According to rev-vdW-DF2, CHNC* dissociation into CH* and CN* on Ni(111) has a d_TS(N-C), breaking bond of 1.82 Å, an imaginary frequency of the transition state (magnitude, rigid slab) of 460 1/cm, a q_Bader(ads) at the TS of -0.83 e and an E_ZPE(TS) − E_ZPE(IS) of -0.05 eV.
At the rev-vdW-DF2 level, the reaction CHNCH* → HCN* + CH* on Si-terminated tetragonal MoSi2(112) shows a d_TS(N-C), breaking bond of 2.22 Å, an imaginary frequency of the transition state (magnitude, rigid slab) of 257 1/cm, a q_Bader(ads) at the TS of -2.88 e and an E_ZPE(TS) − E_ZPE(IS) of -0.07 eV.